Task: estimate the r2SCAN+D3(BJ)-ATM result for a neutral Zn vacancy (5-fold site) in Ca2Zn3GaGe4 (P-4m2) (30-atom cell).
Answer: near-Fermi-level density of states (DOS, window half-width ≈ 0.4 eV) 0.243 states/eV per atom

Task: estimate the vdW-DF-C09 result for a neutral Lu-on-Na antisite (site 1 of 2) in Cl6LuNa3 (R-3) (30-atom supercell, referenced to the pure elements) (remark: doubtful: it includes the strain energy of another functional's geometry).
Answer: formation enthalpy 3.5 eV